Computed values

| Formula | Symmetry | Case | Functional | Result |
|---|---|---|---|---|
| CdWMoO₆ | - | atomically thin sheet | r²SCAN | average nearest-neighbor distance 1.902 angstrom; height difference Δz between the highest and lowest atoms 7.861 angstrom; a-axis length 4.893 angstrom; average distance from the W site to its 4 nearest neighbors 1.900 angstrom |
| ordered InP₀.₅As₀.₅ | R3m | cell parameters taken from In₂PSb | GGA-PBE | average nearest-neighbor distance 2.705 angstrom; average distance from the As site to its 4 nearest neighbors 2.756 angstrom |
| AuBiNH | R3m | cell parameters taken from AgBiNH | rev-vdW-DF2 | average nearest-neighbor distance 2.103 angstrom; average distance from the Au site to its 3 nearest neighbors 1.948 angstrom |
| AuCuAl₄ | I422 | [001] axis strained by +2%, remaining dimensions unchanged | GGA-PBEsol | average nearest-neighbor distance 2.638 angstrom; min. Al–1NN distance 2.664 angstrom; maximum distance from Al to its first-shell neighbors 2.680 angstrom |
| SnCdTe₂ | R-3m | +2.25% shear deformation between [0001] and [11-20] | GGA-PBEsol | average nearest-neighbor distance 3.014 angstrom; min. Sn–1NN distance 3.100 angstrom; maximum distance from Sn to its first-shell neighbors 3.138 angstrom |
| HfTaAl₃C₄ | P-6m2 | cell parameters taken from HfZrAl₃C₄ | GGA-PBEsol | average nearest-neighbor distance 2.091 angstrom; average distance from the Ta site to its 6 nearest neighbors 2.339 angstrom |
| La₅Sn₃ | P6₃/mcm | cell parameters taken from La₅Pb₃ | r²SCAN | average nearest-neighbor distance 3.327 angstrom; average distance from the Sn site to its 11 nearest neighbors 3.617 angstrom |
| CdSO₃ | P2₁/m | cell parameters taken from PbSO₃ | GGA-PBEsol | average nearest-neighbor distance 1.699 angstrom; average distance from the Cd site to its 9 nearest neighbors 2.733 angstrom |
| zinc-blende ZnTe | - | -1.5% biaxial strain in (001), no Poisson relaxation | GGA-PBE | average nearest-neighbor distance 2.648 angstrom; min. Zn–1NN distance 2.648 angstrom; maximum distance from Zn to its first-shell neighbors 2.648 angstrom |
| Ta4NbC5 | I4/mmm | +2.4% shear strain between [001] and [110] | GGA-PBE | average nearest-neighbor distance 2.233 angstrom; min. Nb–1NN distance 2.240 angstrom; maximum distance from Nb to its first-shell neighbors 2.248 angstrom |
| zinc-blende CdS | F-43m | -1.5% biaxial strain in the (001) plane, other dimensions held | GGA-PBE | average nearest-neighbor distance 2.543 angstrom; min. Cd–1NN distance 2.543 angstrom; maximum distance from Cd to its first-shell neighbors 2.543 angstrom |
| InGaO3 | R3c | +3% biaxial strain in the (11-20) plane, other dimensions held | GGA-PBE | average nearest-neighbor distance 2.013 angstrom; min. O–1NN distance 1.962 angstrom; maximum distance from O to its first-shell neighbors 2.294 angstrom |